BLYP predicts that Cu6In3Al2GaO12 (P-31m) has an E_mix (ref. Cu2InGaO4 and Cu2InAlO4, both P-3m1) of -0.692 meV atom⁻¹.